DFT results

monoclinic Zn2CdMg3S6 [Pm, monoclinic] by SevenNet-0 (machine-learned potential) → heat of formation -1.1 eV atom⁻¹
NbTi3O8 [P63mc] by rev-vdW-DF2 (remark: doubtful: it includes the strain energy of another functional's geometry) → heat of formation -3.0 eV atom⁻¹
tetragonal AgLiCs2Cl4 [P4mm, tetragonal] by PBE+rVV10L (remark: doubtful: it includes the strain energy of another functional's geometry) → heat of formation -1.6 eV atom⁻¹
Ba2NbSnSe6 [P4/mmm] by SevenNet-l3i5 (machine-learned potential) → heat of formation -1.1 eV atom⁻¹
tetragonal SnTi2PbO6 [P4/mmm, tetragonal] by DFT (PBEsol) → heat of formation -2.3 eV atom⁻¹
orthorhombic HgPbSSe [Pmm2, orthorhombic] by PET-OMAD-S (machine-learned potential) → heat of formation -0.3 eV atom⁻¹
tetragonal barium tungstate by DFT (PBEsol) → heat of formation -2.7 eV atom⁻¹ [measured: formation enthalpy -407 kcal/mol (298 K)]
trigonal NbTaC [P3m1, trigonal], P3m1 configuration, 10% heteroatomic pairs by DFT (PBE) → heat of formation -0.6 eV atom⁻¹
cubic Co3Pd [Fm-3m, cubic] by DFT (PBEsol) → heat of formation 0.2 eV atom⁻¹
monoclinic GaCuI3Br [Cm, monoclinic] by PBE+D3(BJ) → heat of formation -0.6 eV atom⁻¹
orthorhombic Al2GaInN4 [Pmm2, orthorhombic] by MACE-MPA-0+D3(BJ) (machine-learned potential) → heat of formation -0.9 eV atom⁻¹
trigonal magnesium bismuthide by PET-OMAD-S (machine-learned potential) → heat of formation -0.2 eV atom⁻¹ [measured: formation enthalpy -0.321 eV/atom (La2O3 type (D5_2), 298 K)]
rhombohedral AgHF2 (silver hydrogen fluoride) [R-3m, rhombohedral] by DFT (r2SCAN) → heat of formation -1.4 eV atom⁻¹
W3VGeSi7 [Cm] by DFT (r2SCAN) → heat of formation -0.3 eV atom⁻¹
rhombohedral CoPdOSe [R3m, rhombohedral] by DFT (r2SCAN) (remark: doubtful: it includes the strain energy of another functional's geometry) → heat of formation -0.4 eV atom⁻¹
trigonal GeBi4Te7 [P-3m1, trigonal] by DFT (PBE) (remark: doubtful: it includes the strain energy of another functional's geometry) → heat of formation -0.2 eV atom⁻¹ [measured: formation enthalpy -231.7 kJ/mol, or -0.2001 eV/atom (298 K, EMF)]